First-principles data

| Crystal | System | Method | Remark | Core-level Ta 4f7/2 binding energy (from the Fermi level, calibrated to one measured line) [eV] | Core-level Ta 4f7/2 binding-energy shift (relative to the substrate's own line) [eV] | Initial-state part of the Ta 4f7/2 shift (relative to the substrate's own line) [eV] | Final-state (screening) part of the Ta 4f7/2 shift (relative to the substrate's own line) [eV] |
|---|---|---|---|---|---|---|---|
| clean Ta(110) surface | surface Ta atom (bonded to 10 Ta, and to Ru of the adsorbate; level with the adsorbate-free surface's top heavy atom; one of 2 alike) beside the adsorbed product of the step RuCp2 → Ru(C5H5)* + C5H5*, surface coverage 0.81 nm⁻² | r²SCAN ΔSCF on r²SCAN+rVV10 geometries | its lab check passed, but had no case like this; the product may have lower forms | 21.84 | 0.27 | 0.24 | 0.03 |